Calculated properties

[r2SCAN+rVV10] (CH₃)_Te in free-standing monolayer 2H-MoTe₂ (remark: the same atoms are lower as another defect; such values missed their lab check): E(-/2-) - E_VBM = 1.77 eV, E_CBM - E(-/2-) = -0.60 eV, position of the -1/-2 defect transition level relative to E_vac = -3.30 eV
[r2SCAN] elemental silicon, (Cᵢ–Au_Si) defect complex, N↑ − N↓ equivalent to 2 μB at q = +1 and 1 μB at q = 0 (remark: the same atoms are lower as another defect; the spin is unsure; this method missed its lab check): E(+/0) - E_VBM = 0.01 eV, E_CBM - E(+/0) = 0.76 eV